We ran PBEsol on MnFe₂Co in P4mm and found that its formation energy is 0.03 eV atom⁻¹.

When an IrPt(010) slab in Pmmn (7.7-Å-thick slab) is calculated with r2SCAN, the work function φ is 5.63 eV.